Calculated properties

Calculations on TiO2 (P42/mnm) (on the lattice of SnO2) with PBEsol yield a lowest Γ-point phonon frequency excluding acoustic modes (imaginary reported as negative) of -323.6 cm⁻¹.